We ran GLLB-SC on Ge4SSe3 (space group Pm) and found that its hole mass (harmonic mean over directions) is 0.641 m_e.
We ran revPBE on the lithium copper tungsten oxide Li2CuW2O8 (space group P-1) (uniaxial [100] strain of +3%) (remark: doubtful) and found that its hole mass (harmonic mean over directions) is 1.621 m_e.
We ran PBE on w-BN (+1.6% equibiaxial strain in (11-20), other strain components zero) and found that its hole mass (harmonic mean over directions) is 0.690 m_e, its energy relative to the unstrained cell is 9.392 meV/atom and its mean in-plane stress, positive in tension is 15.25 GPa.
We ran PBE+D3(BJ) on Ge3SiO8 (space group R-3) (uniaxial [1-100] strain of +0.8%) (remark: doubtful) and found that its hole mass (harmonic mean over directions) is 0.905 m_e.
We ran optB88-vdW on scheelite-type NaO4I (space group I41/a) (+3% biaxial strain in the (001) plane) (remark: doubtful) and found that its hole mass (harmonic mean over directions) is 3.607 m_e.
When CdI2-type MgI2 (space group P-3m1) (under biaxial strain of +1.2% in the (0001) plane) is calculated with PBE+D3(BJ), the hole mass (harmonic mean over directions) is 0.608 m_e, the energy relative to the unstrained cell is 1.671 meV/atom and the mean in-plane stress, positive in tension is 0.676 GPa.
When the gallium aluminum indium oxide GaAl2InO6 (space group R3) (+2.25% [1-100]/[0001] shear strain) is calculated with GLLB-SC (remark: doubtful), the hole mass (harmonic mean over directions) is 1.943 m_e.
We ran GLLB-SC on GeHf2N4 (space group Pm) and found that its hole mass (harmonic mean over directions) is 2.325 m_e.
We ran mBJ on the scandium indium oxide ScInO3 (space group Cm) (remark: doubtful) and found that its hole mass (harmonic mean over directions) is 2.381 m_e.
When ZrHfC2O8 (space group I-4m2) is calculated with PBE (remark: doubtful: the k-points may have missed a band edge, or a crossing of bands), the hole mass (harmonic mean over directions) is 2.165 m_e.
When the lanthanum bismuth scandium oxide LaBiSc2O6 (space group P-3m1) is calculated with r2SCAN, the hole mass (harmonic mean over directions) is 1.595 m_e.
We ran PBE on a nanosheet of MoSeTe and found that its hole mass (harmonic mean over directions) is 0.820 m_e.
We ran PBE on Sc2InAlN4 (space group Pmmm) (+1.5% biaxial strain in the (001) plane) and found that its hole mass (harmonic mean over directions) is 0.301 m_e, its energy relative to the unstrained cell is 6.490 meV/atom and its mean in-plane stress, positive in tension is 6.247 GPa.
We ran PBE on a sheet of NbMo2ReS8 and found that its hole mass (harmonic mean over directions) is 3.394 m_e.
We ran PBE+D3(BJ) on MoWS2Se2 (space group P3m1) (under biaxial strain of -1% in the (0001) plane) and found that its hole mass (harmonic mean over directions) is 0.816 m_e.
When a nanosheet of Ge4P2BrCl (+6% in-plane uniaxial strain perpendicular to the shortest lattice vector, other dimensions fixed) is calculated with PBEsol (remark: doubtful), the hole mass (harmonic mean over directions) is 0.399 m_e.
We ran PBEsol on SnSiO4 (space group Cmmm) (under biaxial strain of +2% in the (001) plane) and found that its hole mass (harmonic mean over directions) is 1.386 m_e, its energy relative to the unstrained cell is 9.022 meV/atom and its mean in-plane stress, positive in tension is 7.443 GPa.
When the yttrium scandium gallium nitride YSc2Ga2N5 (space group R-3m) is calculated with WC, the hole mass (harmonic mean over directions) is 0.630 m_e.
When GeSi3O8 (space group Pmmm) (under biaxial strain of +2.4% in the (001) plane) is calculated with GLLB-SC, the hole mass (harmonic mean over directions) is 1.488 m_e.
We ran RPBE on the barium aluminum tantalum oxide Ba2AlTaO6 (space group P4/mmm) (under biaxial strain of +2% in the (001) plane) (remark: doubtful) and found that its hole mass (harmonic mean over directions) is 1.396 m_e.
We ran PBEsol on the indium aluminum gallium nitride In3AlGa2N6 (space group P31m) (uniaxial [0001] strain of +3%, laterally clamped) and found that its hole mass (harmonic mean over directions) is 0.167 m_e, its energy relative to the unstrained cell is 11.41 meV/atom and its uniaxial stress, positive in tension is 9.063 GPa.
We ran PBE+D3 on GaPO4 (space group I-4) (remark: doubtful) and found that its hole mass (harmonic mean over directions) is 4.852 m_e.
When cubic K2SiF6 is calculated with rev-vdW-DF2 (remark: doubtful), the hole mass (harmonic mean over directions) is 5.415 m_e.
We ran AM05 on the sodium calcium lanthanum chloride NaCaLaCl6 (space group P312) and found that its hole mass (harmonic mean over directions) is 1.496 m_e, its shear modulus (Hill average) is 10.61 GPa, its Young's modulus (Hill average) is 28.35 GPa, its elastic constant C11 is 41.70 GPa and its elastic constant C12 is 23.48 GPa.
We ran r²SCAN+D3(BJ) on the yttrium scandium indium nitride YSc2InN4 (space group I-4m2) and found that its hole mass (harmonic mean over directions) is 0.426 m_e.
When Ga5P2As3 (space group R3m) (-1.5% biaxial strain in the (0001) plane) is calculated with PBE, the hole mass (harmonic mean over directions) is 0.109 m_e, the energy relative to the unstrained cell is 5.219 meV/atom and the mean in-plane stress, positive in tension is -2.537 GPa.
We ran PBEsol on ilmenite CdSnO3 (space group R-3) (-1.5% biaxial strain in the (0001) plane, other dimensions held) (remark: doubtful) and found that its hole mass (harmonic mean over directions) is 2.346 m_e.
When RbLaAsCl (space group R3m) is calculated with PBEsol (remark: doubtful), the hole mass (harmonic mean over directions) is 2.296 m_e.
We ran revPBE on C3Si2 (space group R3m) (under biaxial strain of +1.5% in the (0001) plane) and found that its hole mass (harmonic mean over directions) is 0.628 m_e.
When the hafnium zirconium titanium oxide HfZr2TiO8 (space group C222) (uniaxial [100] strain of -3%) is calculated with rev-vdW-DF2 (remark: doubtful), the hole mass (harmonic mean over directions) is 3.095 m_e.
We ran PBEsol on the barium lead titanium oxide BaPbTi2O6 (space group Amm2) (uniaxial [001] strain of -1.6%) (remark: doubtful) and found that its hole mass (harmonic mean over directions) is 0.890 m_e.
We ran LDA on the lead cadmium tin sulfide PbCdSn2S4 (space group C2/m) (remark: doubtful: the gap is so narrow that the bands may be inverted) and found that its hole mass (harmonic mean over directions) is 0.225 m_e.